First-principles data

DD-PBE0 on HSE06 geometries run on HfO2 [Pca21], Sc on Hf's site, charge 0, spin 1/2, about C1 symmetry, nucleus: Hf with 7 O at 2.03 to 2.25 Å, 2.25 Å from the atom with the most spin (remark: a lower, rearranged state exists; the electron may be partly the host's own; the isotropic part lacks core polarization) finished: ¹⁷⁷Hf isotropic hyperfine parameter a_iso = -14.4 MHz, ¹⁷⁷Hf anisotropic hyperfine parameter b (A∥ = a + 2b) = -0.67 MHz
DD-PBE0 on HSE06 geometries run on HfZrO4 [Pc, no. 7], V_O–Ta_Hf complex, polar orthorhombic phase, Hf and Zr in alternate (001) planes, charge 0, spin 1/2, on the O site with 2 Hf and 2 Zr at a mean 2.19 Å, about C1 symmetry, nucleus: Hf with 6 O at 2.02 to 2.23 Å, 3.52 Å from the atom with the most spin (remark: hardly checked against measurements for such a metal; the isotropic part lacks core polarization) finished: ¹⁷⁷Hf isotropic hyperfine parameter a_iso = -6.83 MHz, ¹⁷⁷Hf anisotropic hyperfine parameter b (A∥ = a + 2b) = 0.57 MHz
DD-PBE0 on HSE06 geometries run on hafnon (HfSiO4), Y_Hf–B_Si complex, charge -1, spin 1/2, about Cs symmetry, nucleus: Hf with 8 O at 2.06 to 2.45 Å, 2.2 Å from the atom with the most spin (remark: the isotropic part lacks core polarization) finished: ¹⁷⁷Hf isotropic hyperfine parameter a_iso = -39.8 MHz, ¹⁷⁷Hf anisotropic hyperfine parameter b (A∥ = a + 2b) = 2.97 MHz
HSE run on alpha-quartz SiO2 [P3221], Hf on Si's site next to Zr on Si's site, charge +1, spin 1/2, about C1 symmetry, nucleus: Hf with 4 O at 1.90 to 2.08 Å, part of the defect, 2.08 Å from the atom with the most spin (remark: the isotropic part lacks core polarization) finished: ¹⁷⁷Hf isotropic hyperfine parameter a_iso = -26.1 MHz, ¹⁷⁷Hf anisotropic hyperfine parameter b (A∥ = a + 2b) = 4.33 MHz